First-principles data

Task: estimate the r²SCAN+U result for Magnéli phase Ti6O11.
Answer: mass that the first step gives off as O2 3.5 %

Q: What does r2SCAN meta-GGA give for K3IrO5 in Immm, No. 71?
A: The mass that the first step gives off as O2 is 4.1 %.

Task: estimate the r²SCAN+U result for K3NaFeWO8 in P3m1, No. 156.
Answer: mass that the first step gives off as O2 2.4 %

Q: What does r²SCAN+U give for Ba2NiIrO6 in P-6m2, No. 187?
A: The mass that the first step gives off as O2 is 3.6 %.

Q: What does r²SCAN+U give for Pb2ZnNiO6 in R3, No. 146?
A: The mass that the first step gives off as O2 is 1.7 %.

Task: estimate the r2SCAN meta-GGA result for CaAg6O8 in Pm-3, No. 200.
Answer: mass that the first step gives off as O2 3.9 %

Q: What does r²SCAN+U give for Bi4V2W2O17 in P1?
A: The mass that the first step gives off as O2 is 1.3 %.

Q: What does r²SCAN+U give for LaBi11W4Te4O42 in P1?
A: The mass that the first step gives off as O2 is 0.6 %.

Task: estimate the r2SCAN meta-GGA result for Na2Ag5CuO8 in P-4m2, No. 115.
Answer: mass that the first step gives off as O2 2.7 %

Q: What does r²SCAN+U give for Hg4Ti6Ta4O25 in P2, No. 3?
A: The mass that the first step gives off as O2 is 2.2 %.

Q: What does r²SCAN+U give for YBi7W2Te2O24 in P1, No. 1?
A: The mass that the first step gives off as O2 is 0.2 %.

Q: What does r2SCAN meta-GGA give for BiIrO4 in P21/c?
A: The mass that the first step gives off as O2 is 1.1 %.

Task: estimate the r2SCAN meta-GGA result for Na3PtO4 in P2/c, No. 13.
Answer: mass that the first step gives off as O2 2.4 %

Task: estimate the r2SCAN meta-GGA result for LiSr2IrO6 in P1, No. 1.
Answer: mass that the first step gives off as O2 1.9 %

Task: estimate the r2SCAN meta-GGA result for Dy5Os2O12 in C2/m.
Answer: mass that the first step gives off as O2 0.4 %

Q: What does r²SCAN+U give for Ba7SrCo4Sb4O24 in Amm2, No. 38?
A: The mass that the first step gives off as O2 is 0.2 %.

Q: What does r2SCAN meta-GGA give for K24Ir8O33 in Fmm2?
A: The mass that the first step gives off as O2 is 0.5 %.

Q: What does r2SCAN meta-GGA give for K2Os2O9 in C2/c, No. 15?
A: The mass that the first step gives off as O2 is 2.7 %.

Task: estimate the r²SCAN+U result for Ni4Nb2O9 in Pbcn.
Answer: mass that the first step gives off as O2 8.5 %

Task: estimate the r²SCAN+U result for Sn4W4O17 in P1, No. 1.
Answer: mass that the first step gives off as O2 1.3 %